Computed values

Al (space group Fm-3m), cleavage through a sheet of Te on Al sites in the (111) plane, 3.63 Te per nm² or 1 per 4 primitive cells of the plane, neutral cell, cut between atomic planes 2.30 Å apart
functional: r2SCAN+rVV10 on r2SCAN geometries
remark: the same calculation in r2SCAN missed its lab check; the guests' form in the crystal is probably only metastable
change in the relaxed work of separation per Te atom (its segregation energy from the crystal to the new surface, negative if it embrittles): -2.53 eV
relative change in the relaxed work of separation (from the pure crystal's): -66.8 %

Cu (space group Fm-3m), cleavage through a sheet of Te on Cu sites in the (111) plane, 4.52 Te per nm² or 1 per 4 primitive cells of the plane, neutral cell, cut between atomic planes 2.06 Å apart
functional: r²SCAN
remark: this method missed its lab check
change in the relaxed work of separation per Te atom (its segregation energy from the crystal to the new surface, negative if it embrittles): -2.93 eV
relative change in the relaxed work of separation (from the pure crystal's): -67.5 %